DFT results

At the LDA+SOC level, cubic Cd4S3Se (P-43m) shows a hole mass (harmonic mean over directions) of 0.170 m_e.
At the GGA-PBEsol level, Hf3Ti3Al6C10 (P-3m1) (on the lattice of Hf3V3Al6C10) shows a density of states within about 0.4 eV of the Fermi level of 0.119 states/eV per atom.
According to GW (G0W0@PBE), monoclinic HfSi3O8 (P2/m) has a calculated band gap of 3.86 eV.
At the GGA-PBEsol level, rhombohedral InGaAl2O6 (R3) shows a mean electron mass of 0.28 m_e.
At the HSE06@PBE level, monoclinic Cd2SnSiN4 (Pc) shows a calculated band gap of 1.60 eV.
At the RPBE level, rhombohedral Si2CGe (R3m) ((0001) plane strained biaxially by +1.5%) shows a density of states within about 0.2 eV of the Fermi level of 0.062 states/eV per atom.
According to r²SCAN, orthorhombic ZrNbO4 (Pmmn) (remark: doubtful) has a density of states within about 0.4 eV of the Fermi level of 0.504 states/eV per atom.
According to GGA-PBEsol, monoclinic Sc2GaAlO6 (Cm) (-1% uniaxial deformation along [100]) has a longest distance from O to its first shell of neighbours of 2.253 Å and a mean transverse strain of 0.171 %.
According to GFN1-xTB (tight binding), hexagonal WS2 (P6_3/mmc) ((0001) plane strained biaxially by +2.4%) has an energy relative to the unstrained cell of 13.96 meV/atom and a mean in-plane stress, positive in tension of 5.250 GPa.
At the GGA-PBEsol level, tetragonal C3Si (P-4m2) shows an elastic constant C33 of 680.9 GPa, an elastic constant C44 of 309.0 GPa, a Poisson's ratio (Hill average) of 0.150, a Vickers hardness (empirical estimate) of 39.87 GPa, a longitudinal speed of sound in a polycrystal of 13.84 km/s and a transverse speed of sound in a polycrystal of 8.879 km/s.
According to GGA-PBE, a sheet of WMoS4 has a mean distance to the nearest neighbour of 2.414 Å, a height between the outermost atoms of 3.133 Å, a lattice constant a of 3.187 Å, a lattice constant b of 5.521 Å and a mean distance from the S site to its 3 nearest neighbours of 2.416 Å.
At the r²SCAN level, hexagonal TaCo6Ge6 (P6/mmm) shows a volume of 12.7 Å³/atom.
According to GGA-PBE, monoclinic GaAl2BN4 (Pm) has a lattice constant a of 4.890 Å, a lattice constant b of 3.023 Å, a lattice constant c of 5.241 Å, a density of 4.083 g/cm³, a mean distance to the nearest neighbour of 1.748 Å and a β of the conventional cell of 90.28 °.
At the HSE level, monoclinic CaV2O6 (C2/m) (+1% uniaxial deformation along [001]) shows a calculated smallest direct gap of 4.541 eV.
According to GGA-PBE, rhombohedral AgCuAl2 (R3m) (under biaxial strain of +2% in the (11-20) plane, other dimensions fixed) has a mean distance to the nearest neighbour of 2.695 Å, a shortest distance from Cu to its first shell of neighbours of 2.576 Å and a longest distance from Cu to its first shell of neighbours of 2.929 Å.
According to revPBE, a two-dimensional crystal of NiSe (in-plane εxx = εyy = +2%) has a density of states within about 0.2 eV of the Fermi level of 1.192 states/eV per atom, an energy relative to the unstrained cell of 2.960 meV/atom and a mean in-plane stress, positive in tension of 0.772 N/m.